Computed values

MgCd₂Zn₄O₇ (Cm) by r2SCAN (remark: without LO-TO splitting) → top zone-centre optical mode 555 cm⁻¹
Sc₂AgF₈ (C2/m) by PET-MAD-S 1.6 (machine-learned potential) (remark: without LO-TO splitting) → top zone-centre optical mode 541 cm⁻¹
Zr₂GaP (R3̄m) by HSE12 → average volume per atom 19 A^3/atom
MgSnO₃ (Cmcm) by mBEEF → average volume per atom 11 A^3/atom
CaAg₃Ga₂ (Cmmm) by MACE-MPA-0 (machine-learned potential) (remark: without LO-TO splitting) → top zone-centre optical mode 186 cm⁻¹
SnSiGe2 (Pm) by r2SCAN → a-axis length 7.157 Å, b-axis length 4.132 Å, unit-cell edge length c 7.170 Å, density ρ 4.851 g cm⁻³, average distance from each atom to its closest neighbor 2.455 Å, lattice parameter β (conventional cell) 109.4 °
FrBa₂F₅ (I4/mmm) by HSE06 (remark: doubtful) → reciprocal of the direction-averaged inverse hole effective mass 1.320 mₑ
PtNiSi (P4/nmm) by HISS+SOC → average volume per atom 12 A^3/atom
InTeS (Cmcm), at p = 4.5 GPa by TM → average volume per atom 24 A^3/atom
BaZn₂As₂ (P4/mmm) by rev-vdW-DF2 (remark: doubtful) → DOS near EF (about ±0.2 eV) 0.297 states/eV per atom
K2LiScI3Br3 (Cm) by r2SCAN50 (remark: doubtful: it includes the strain energy of another functional's geometry) → mixing enthalpy with respect to I4/m K₂LiScBr₆ and I4/m K₂LiScI₆ 1.821 meV/atom
ordered LiMg₀.₅Zn₀.₅As (P4̄m2) by rev-vdW-DF2 → calculated Eg 0.9 eV